Computed values

Crystal; Symmetry; System; Theory; Remark; Result
monoclinic HfO2; -; Re replacing Hf, charge +3, atom: O with 1 Re at 1.84 Å and 2 Hf at 2.26 to 2.31 Å, 1.8 Å from the defect; r2SCAN ΔSCF; such values missed their lab check; "O 1s XPS chemical shift vs. the equivalent site in the defect-free crystal 1.92 eV; O 1s core-level shift with respect to the site-averaged pristine bulk value 1.67 eV; initial-state contribution to the O 1s core-level shift relative to the same site in the perfect crystal 2.74 eV; final-state contribution to the O 1s core-level shift relative to the same site in the perfect crystal -0.82 eV"
cubic Y2O3; Ia-3; N on O's site next to a vacancy of Y, charge 0, spin 1, on the Y site with 6 O at a mean 2.28 Å, about C1 symmetry, nucleus: Y with 5 O at 2.16 to 2.29 Å and 1 N at 2.70 Å, 2.7 Å from the atom with the most spin; PBEsol on HSE06 geometries; -; Voronoi spin population of the atom 0.026 electrons
the reaction Mo(Cp)* → Mo* + (Cp)* on Mo/Si-terminated tetragonal MoSi2(110); -; -; harmonic transition-state theory on r2SCAN+rVV10//rev-vdW-DF2; "the same calculation in rev-vdW-DF2 missed its lab check on barriers; DFT didn't follow the whole path"; "log₁₀ of the forward rate constant kf (s⁻¹) at 200 °C -12.1; log₁₀ of the forward rate constant kf (s⁻¹) at 300 °C -8.0; log₁₀ of the forward rate constant kf (s⁻¹) at 400 °C -5.1; log10 of the reverse rate coefficient in s⁻¹ per surface site at 300 °C, for unit coverages of the reacting species 10.3"
H–Si(100)(2×1) with one Si–H bond per dimer atom; -; "band of the antisymmetric Si-C stretch of CH3 bonded to Si (mixed with the rock of CH3 bonded to Si; one mode per cell) at the reacting site after the step Si-H* + SiMe3Cl → Si-SiMe3* + HCl, A_cell = 1.2 nm²"; r2SCAN+rVV10; the product may have lower forms; "avg. bond length (stretching bonds) 1.875 Å; longitudinal interatomic force constant (Cartesian IFC) of the bond 14.0 eV/Å²; relative weight of the specified vibration in the band 54 %"
α-phase Ga2O3 (space group R-3c) with 6.25% of the Ga atoms replaced by Si (2.6×10²¹ cm⁻³); -; regularly spaced neutral dopants, constrained to the pristine r2SCAN cell, no SO coupling; DFT-r2SCAN; the same calculation in HSE06 missed its lab check; "optical effective mass for E ∥ c (pure host, rigid bands, equal electron count) 0.563 m_0; optical effective mass normal to c of the undoped host at the same electron density in the rigid-band approximation 0.526 m_0"
Ge(110) covered with hydrogen except at the reacting site; -; those unreacted Ge-H bonds that were held in place (9 per cell) around the step SiH3CH3(g) → SiH2CH3* + H* (at two bonded surface atoms (bare Ge and bare Ge)), A_cell = 1.4 nm²; finite-field PBEsol; "not checked against measurements; each bond is taken as a local mode"; pre-reaction IR intensity summed over their stretching modes, with the field perpendicular to the surface 133 km/mol
In2O3 (Ia-3) with I on 2.08% of the O sites (9.5×10²⁰ cm⁻³); -; periodic array of neutral dopants, at the undoped r2SCAN lattice, no spin-orbit coupling; DFT-r2SCAN; not checked against measurements; calculated forbidden energy gap of the dopant-free host 1.647 eV
amorphous InZnO_x (In/Zn = 1/5); -; "O atom (neighbours Zn at 1.88 Å (which has 4 O), Zn at 1.93 Å (4 O), In at 2.07 Å (5 O); 3.32 Å from the defect) at an O vacancy (charge 0; the missing O was bonded to 3 In; nearest metals In at 1.8 Å, In at 1.9 Å, In at 2.3 Å, Zn at 3.1 Å and Zn at 3.2 Å), spectral broadening 1 eV, measured ZnO peak used as the energy calibration standard"; LAK with a full core hole on r2SCAN geometries; "such values missed their lab check; a learned potential made the glass"; "X-ray absorption onset E_onset at the O K edge (0.25 Mb criterion) 530.36 eV; O K-edge absorption centroid position in the 528–548 eV window 538.65 eV; O K-edge XAS peak position (1st of 5 peaks) 531.0 eV; position of the 2nd of 5 oxygen K-edge absorption peaks 533.7 eV; O K-edge absorption peak energy (3rd of 5 peaks) 536.5 eV; location of the 4th of 5 maxima in the O K-edge absorption cross-section 541.7 eV"
reaction of adsorbed H2 with adsorbed I to give adsorbed HI and adsorbed H on the (100) surface of HfN terminated by both Hf and N; -; -; optB88-vdW//rev-vdW-DF2; "the same calculation in rev-vdW-DF2 missed its lab check; freeing the products takes more than this barrier; the path's real top is probably higher; only an estimate, as no saddle converged; a reactant or product has no intact minimum"; reaction barrier referenced to the separately adsorbed reactants 1.96 eV
shorted HfO2-based FeCAP (Pca21 phase, (001) orientation) with WSi2(001) electrodes terminated by silicon; -; 8 cation planes thick, tetragonal WSi2 strained to fit the film, abrupt single-domain model, polarization counted from cubic fluorite, polarized from bottom to top, with one O moved from the film's outermost layer into the electrode at the bottom interface, one per 52 Å², neutral cell; LDA on r2SCAN+rVV10 geometries; the same calculation in r2SCAN+rVV10 missed its lab check; energy cost of moving the O atom from the film into the electrode 3.49 eV
hydroxylated β-Ga2O3(010), with 5.8 terminal OH and 5.8 bridging OH per nm²; -; "Cl atom (in Cl5Si2; bonded to Si; one of 4 alike) of the adsorbed product of the step O-H* + Si2Cl6 → O-Si(SiCl3)Cl2* + HCl (SiCl3 = trichlorosilyl), coverage 0.73 per nm²"; r2SCAN ΔSCF on r2SCAN+rVV10 geometries; "not checked against measurements; the product may have lower forms"; "Cl 2p3/2 core-level shift (CLS) from the line of Cl bound to Si in gas-phase Si2Cl6 -1.47 eV; initial-state contribution to the Cl 2p3/2 core-level shift relative to Cl bonded to Si in gas-phase Si2Cl6 -0.73 eV; final-state contribution to the Cl 2p3/2 core-level shift relative to Cl bonded to Si in gas-phase Si2Cl6 -0.74 eV"
gaseous Ti(C11H19N2)3(C4H6N3) (C11H19N2 has SMILES CC(C)(C)c1cc(C(C)(C)C)[n-]n1, C4H6N3 has SMILES Cc1n[n-]c(C)n1); -; from the crystal with space group P21/c, 4 formula units per primitive cell, an ordered model of a disordered crystal; rev-vdW-DF2; -; "dipole moment 4.66 D; mean bond length ⟨d(Ti–N)⟩ 2.040 Å"
bare, unpassivated amorphous Al2O3; -; F atom (bonded to Al of the surface) of reacted WF6 (split into F5W (on Al and O) and F (on Al)), adsorbed at an areal density of 0.90/nm²; PBEsol ΔSCF on r2SCAN+rVV10 geometries; "its lab check passed, but had no case like this; one small patch, and a learned potential made the glass; other products may be lower"; F 1s binding energy (referenced to the vacuum level of the adsorbate-free surface, calibrated to one measured line) 690.51 eV
Rh(CH2CHCHCH2)Cp adsorbed on Rh(211) precovered with 7.9 NH per nm²; -; lateral cell area: 1.78 nm²; rev-vdW-DF2; this method missed its lab check on clean surfaces; formation energy (against Rh(CH2CHCHCH2)Cp(g)) -0.96 eV
bare (0001)-oriented cobalt surface; -; "C atom (in C2H5N; bonded to 3 H and N) of the adsorbed product of the step NMe2* → MeN=CH2* + H* (earlier: NMe2 is adsorbed alone), adsorbed at an areal density of 1.19/nm²"; RPBE ΔSCF on r2SCAN+rVV10 geometries; "not checked against measurements; the product may have lower forms"; core-level C 1s binding-energy shift (relative to C bonded to 3 H and N in gaseous HNMe2, after adding the adsorbate-free surface's work function) -1.14 eV
near-surface diffusion of B away from the bulk in Al/Rh-terminated RhAl(110); -; boron at 1.3 atoms per nm², moving from its lowest energy minimum at depths of 2.15 to 4.3 Å to its lowest at depths up to 2.15 Å; RPBE + harmonic transition-state theory on rescaled rev-vdW-DF2 geometries and vibrations; not checked against measurements; "log₁₀[k(200 °C)/s⁻¹] 7.4; log₁₀[k(300 °C)/s⁻¹] 8.4; log₁₀[k(400 °C)/s⁻¹] 9.1"
elementary step CH3NH* → CH3N* + H* on the Al/Cu-terminated θ-CuAl2(101) surface; -; -; harmonic transition-state theory on r2SCAN+rVV10//rev-vdW-DF2; the same calculation in rev-vdW-DF2 missed its lab check on barriers; "log₁₀ of the forward rate constant kf (s⁻¹) at 200 °C -1.5; log₁₀ of the forward rate constant kf (s⁻¹) at 300 °C 1.1; log₁₀ of the forward rate constant kf (s⁻¹) at 400 °C 2.9; log10 of the reverse rate coefficient in s⁻¹ per surface site at 300 °C, for unit coverages of the reacting species 0.8"
GaAs; -; N–As defect pair (N_As–As_Ga), charge 0, C3v symmetry, local vibrational mode: the 2nd highest of 2; HSE06 at r2SCAN's lattice; may lie within the host's longitudinal optical band; harmonic vibrational frequency (64-site supercell, single k-point) 306 1/cm
TaN(001)–amorphous Al2O3–TaN(001) junction with O added at an areal density of 4.8 nm⁻²; -; "O atom (bonded to 3 Al at 1.79 to 1.97 Å; 2.6 Å from the defect's centre; 3.8 Å into the amorphous Al2O3 from the electrode's outer plane) at F on O's site (2.1 Å into the amorphous Al2O3 from the electrode's outer plane) in a stack"; PBEsol ΔSCF on r2SCAN geometries; "atoms' shifts narrowly missed their lab check; one small model of the interface; the stack has a lower, rebuilt form; the shift's zero is unsure by a few tenths of an eV"; "O 1s XPS chemical shift from the mean binding energy 3–5.5 Å from the metal electrode in defect-free amorphous Al2O3 -0.06 eV; O 1s initial-state BE shift relative to the average for atoms between 3 and 5.5 Å from the metal in pristine amorphous Al2O3 0.09 eV; final-state binding-energy shift ΔE_final of O 1s w.r.t. the site average in pristine a-Al2O3 at a distance of 3 to 5.5 Å from the metal -0.15 eV"
amorphous InGaO_x (In/Ga = 2/1); -; "In atom (bonded to 6 O; 3.44 Å from the defect) at interstitial H (charge +1; as a hydroxyl; nearest metals In at 2.5 Å, In at 2.6 Å, Ga at 2.6 Å, In at 3.0 Å and In at 3.3 Å)"; LAK on r2SCAN geometries; "such values missed their lab check, which had only other elements; a learned potential made the glass"; quadrupole coupling constant C_Q of ¹¹⁵In -386 MHz
gaseous TeMe(OSiMe3); -; name: methyl(trimethylsiloxo)tellurium; binary-encounter-Bethe (BEB) theory on Hartree-Fock orbitals with an ωB97M-V threshold; not checked against measurements; energy of the electron-impact ionisation cross-section maximum 70 eV
amorphous InGaZnO_x (In/Ga/Zn molar ratio 4/1/1); -; "Zn atom (bonded to 4 O; 3.11 Å from the defect) at an O vacancy (charge 0; the missing O was bonded to 2 In and 1 Ga; nearest metals In at 1.3 Å, In at 1.9 Å, Ga at 2.6 Å, Zn at 3.1 Å and In at 3.9 Å)"; HSE06 on r2SCAN geometries; "such values missed their lab check; a learned potential made the glass"; electric quadrupole interaction constant C_Q(⁶⁷Zn) -30.4 MHz
4H-SiC (P63mc) with Be on 2.78% of the C sites (1.3×10²¹ cm⁻³); -; periodic array of neutral dopants, site beside 4 Si (quasi-cubic), at the undoped r2SCAN lattice, site symmetry 3m, no spin-orbit coupling; DFT-r2SCAN; "not checked against measurements; another form is close in energy, and other methods may prefer it; the valence band edge is ill-defined"; "calculated centre of gravity of the lowest minority-spin impurity band in the gap above the valence-band edge 0.79 eV; calculated low-energy edge of the first minority-channel impurity band in the forbidden gap, referenced to the valence band edge 0.65 eV; calculated top of the lowest impurity band in the minority-spin channel in the band gap, measured from the valence band maximum 0.94 eV; filling of the lowest minority-spin dopant-induced band in the energy gap 91 %; Be weight of the lowest minority-spin impurity band in the band gap 27 %; fraction of the lowest minority-spin in-gap impurity band localized on the neighbors of Be 30 %"
amorphous In-Ga-Zn oxide (In:Ga:Zn = 1:3:6); -; "H atom (neighbours Zn at 1.63 Å (which has 3 O), Zn at 1.72 Å (3 O); nearest O at 2.50 and 2.62 Å) at interstitial H (charge -1; as H on metal; nearest metals Zn at 1.6 Å, Zn at 1.7 Å, Zn at 2.8 Å, Zn at 2.8 Å and Ga at 2.9 Å)"; HSE06 on r2SCAN geometries; "such values missed their lab check, which had only other elements; a learned potential made the glass; usually not the lowest form at this charge; includes a lasting rearrangement of the glass"; "NQCC C_Q for ²H 0.057 MHz; quadrupolar asymmetry parameter ηQ 0.60"
GaN; -; Si–Fe defect pair (Si_Ga–Fe_Ga), charge +1, spin 5/2, about C1 symmetry, nucleus: Ga with 4 N at 1.94 to 1.96 Å, 3.19 Å from the atom with the most spin; DFT-HSE06; the isotropic part lacks core polarization; "gallium-69 hyperfine parameter along the principal axis of weakest coupling 5.06 MHz; intermediate-magnitude principal value of the ⁶⁹Ga hyperfine tensor 5.75 MHz; principal value of A(⁶⁹Ga) with the greatest magnitude 8.59 MHz"
protolytic elimination of CH4 from SiCl(CH3)3 + PH3 to form CH3SiCl(CH3)PH2 in the gas phase; -; -; transition-state theory with Eckart tunneling on ωB97M-V//ωB97X-D3(BJ); this method missed its lab check on rates; "log10 of the high-pressure-limit rate constant (cm³ molecule⁻¹ s⁻¹) at 100 °C -52.5; log10 of the high-pressure-limit rate constant (cm³ molecule⁻¹ s⁻¹) at 200 °C -44.4; log10 of the high-pressure-limit rate constant (cm³ molecule⁻¹ s⁻¹) at 300 °C -39.0; log10 of the high-pressure-limit rate constant (cm³ molecule⁻¹ s⁻¹) at 400 °C -35.2"
fluorinated anatase TiO2(101), with 10.3 F per nm²; -; reaction TiH3* + F* → Ti vacancy + TiH3F(g) at a top Ti atom (originally bonded to 4 O and 2 F), A = 1.16 nm² per surface cell; RPBE//r2SCAN+rVV10; "not checked against measurements; a state may be metastable"; desorption energy of the volatile etch product 2.11 eV
amorphous InGaO_x (In/Ga = 1/1); -; "O atom (neighbours Ga at 1.89 Å (which has 4 O), Ga at 1.93 Å (4 O), Ga at 1.97 Å (5 O); 2.45 Å from the defect) at an O vacancy holding two H (charge 0; as two H on metals; the missing O was bonded to 3 Ga; nearest metals Ga at 1.6 Å, Ga at 2.1 Å, Ga at 2.4 Å, In at 3.3 Å and Ga at 3.4 Å)"; r2SCAN ΔSCF; "not checked against measurements; a learned potential made the glass; includes a lasting rearrangement of the glass"; O 1s binding energy relative to the average for oxygen in the defect-free film 1.01 eV
the reactant complex of the gas-phase ligand exchange MoHCp(CO)3 + AlCl3 → MoCpCl(CO)3 + AlHCl2; -; singlet; ωB97X-D3(BJ); -; "scissile Mo–H bond distance 1.74 Å; Mayer bond index of the Mo-H bond that the reaction cleaves 0.58; scissile Al–Cl bond distance 2.11 Å; Mayer bond index of the Al-Cl bond that the reaction cleaves 1.10; Mo–Cl separation for the bond created by the reaction 3.96 Å; MBO of the Mo–Cl bond that forms in the reaction 0.02"
substitutional N on an O site near the amorphous Al2O3/amorphous InGa3Zn2O8 interface; -; distance to interface 1 = 1.2 Å, in a-Al2O3, nearest neighbors 2 × Al, 1 × Ga; TASK; "one site in one model; a metastable level in HSE06; the glass itself may hold the carrier; includes a wider rearrangement of the stack; not converged with the cell's size; the same calculation in HSE06 missed its lab check"; thermodynamic transition level ε(+3/+2) relative to the valence band maximum of amorphous InGa3Zn2O8 0.54 eV
MoCp2Cl2 adsorbed on Mo(110) precovered with 6.8 Cl per nm²; -; lateral cell area: 1.75 nm²; rev-vdW-DF2; an adsorbed state may be short-lived; "net QTAIM charge on the adsorbate -0.22 e; change in surface work function after adsorption -1.26 eV; maximum harmonic vibrational wavenumber of the adsorbate 3172 1/cm"
SiO2(101) (α-cristobalite, 4.9 single silanols/nm²); -; reaction O-H* + W(NtBu)2(NMe2)2 → O-W(NtBu)(NHtBu)(NMe2)2* (addition across a double bond), lateral cell size 1.63 nm²; HSE06-D3(BJ)//r2SCAN+rVV10; not checked against measurements; "reaction barrier with respect to the adsorbed initial state 0.37 eV; barrier height measured from the separated reactants -0.83 eV; reverse barrier height 0.66 eV; overall barrier height, max(Ej − Ei) over all states i and later states j 0.37 eV"